H2O2 on clean Ta(110), coverage 0.81 per nm², reacted: split into 2 × OH (on Ta), 1 O-O bond opened by r2SCAN+rVV10 => shortest adsorbate–surface O–Ta distance 2.18 angstrom